DFT results

* (101) Br5CoCs3 surface in I4/mcm, no. 140, top layer half a plane of Br, then Br and Cs, from the bulk band edges: r2SCAN+U+rVV10 CBM depth below vacuum 3.48 eV
* (110) BeCd4Se5 surface in I-4, no. 82, top layer half a plane of Se, then Cd, from the bulk band edges: HSE06 CBM depth below vacuum 3.90 eV
* Ba2MoO5 in P1, (001) surface, ending in O over MoO, from the bulk band edges: HSE06 CBM depth below vacuum 3.08 eV
* (112) ordered Mg0.5Zn0.5S surface in P-4m2, no. 115, top layer MgZnS2, then MgZnS2, from the bulk band edges: r2SCAN CBM depth below vacuum 3.33 eV
* (101) Cl4STl6 surface in P4/mnc, no. 128, top layer Cl, then Tl, from the bulk band edges: HSE06 CBM depth below vacuum 2.96 eV
* BaAu2S2 in I41/amd, (001) surface, ending in half a plane of Au over BaS2, from the bulk band edges: r2SCAN+rVV10 CBM depth below vacuum 2.90 eV
* Rb2ZnBr4 in Pnma, (001) surface, ending in Rb over 2 Br, from the bulk band edges: r2SCAN+rVV10 CBM depth below vacuum 1.89 eV
* (100) BiIO3Te surface in P21/c, no. 14, top layer I, then Te, from the bulk band edges: r2SCAN+rVV10 CBM depth below vacuum 3.76 eV